orthorhombic Sr10As2Se7 (space group Pnnm) / DFT (r2SCAN) / K_0: 40 GPa
orthorhombic LiB11C3 (space group Ima2) / DFT (r2SCAN) / magnetic moment per atom: 0.00 Bohr magnetons per atom
triclinic Ag6Al5Si6BO24 (space group P1) / hybrid DFT (HSE06) / magnetic moment per atom: 0.00 Bohr magnetons per atom
tetragonal KLiO (space group P4/nmm) / DFT (r2SCAN) / K_0: 44 GPa
Hf3CN (space group R3m), (01-18) surface / DFT (r2SCAN) / E_surf: 2.04 J/m^2
cubic Fe3PdN (space group Pm-3m) / DFT (r2SCAN) / magnetic moment per atom: 1.76 Bohr magnetons per atom
hexagonal NbMnSi (space group P-62m), (20-21) surface plane / DFT (r2SCAN) / vacuum work function: 4.25 eV
cubic Rb2PaTaO6 (space group Fm-3m) / DFT (r2SCAN) / stabilisation energy of the self-trapped hole relative to the delocalised hole: 0.42 eV / STH level depth: 1.23 eV